compound; symmetry; case; functional; remark; result
TiNbB2; Amm2; -; r2SCAN+rVV10+SOC; -; "DOS near EF (about ±0.2 eV) 0.380 states/eV per atom; mean carrier speed at the Fermi energy 4.666 10⁵ m/s"
CoNiAl; P3m1; (112̄0) facet, 3.9 Å film; DFT (PBE); -; "DOS near EF (about ±0.2 eV) 1.327 states/eV per atom; spin polarization near the Fermi level -46.77 %; largest local magnetic moment (spin contribution) 1.675 Bohr magnetons"
TiRuO₄; -; film with its surfaces parallel to the (010) planes, about 13 Å thick ({110} on the underlying tetragonal axes); DFT (PBEsol); -; "DOS near EF (about ±0.2 eV) 0.554 states/eV per atom; spin polarization near the Fermi level -12.46 %; largest local magnetic moment (spin contribution) 0.378 Bohr magnetons"
RbCd₄As₃; R3̄m; (112̄0) facet, 6.7 Å film; DFT (PBEsol); doubtful; DOS near EF (about ±0.2 eV) 0.142 states/eV per atom
ScSbSeTe₂; R3m; -; PBE+D3(BJ); doubtful; DOS near EF (about ±0.2 eV) 0.022 states/eV per atom
η-AuSn4; Ccce; (001) surface, 6.4 Å film; DFT (PBEsol); -; DOS near EF (about ±0.2 eV) 0.402 states/eV per atom
AgAl₆; C2/m; (100) facet, 8.7 Å film; DFT (PBEsol); -; DOS near EF (about ±0.2 eV) 0.394 states/eV per atom
FeI₂; P3̄m1; ultrathin sheet, 2 layers; rVV10; -; "DOS near EF (about ±0.2 eV) 1.140 states/eV per atom; spin polarization near the Fermi level -97.51 %; largest local magnetic moment (spin contribution) 3.382 Bohr magnetons"
Hf₂Si; -; film with its surfaces parallel to the (101) planes, about 10 Å thick; DFT (LDA); -; DOS near EF (about ±0.2 eV) 0.653 states/eV per atom
Cu; Fm-3m; (001) surface, 14.5 Å film; DFT (PBE); -; DOS near EF (about ±0.2 eV) 0.322 states/eV per atom
SnCuO₂; P4mm; ultrathin sheet, 1 layer; PBE+D3(BJ); -; DOS near EF (about ±0.2 eV) 0.232 states/eV per atom
Hf2Pd; -; (100) film, about 8 Å thick; DFT (PBEsol); -; DOS near EF (about ±0.2 eV) 0.792 states/eV per atom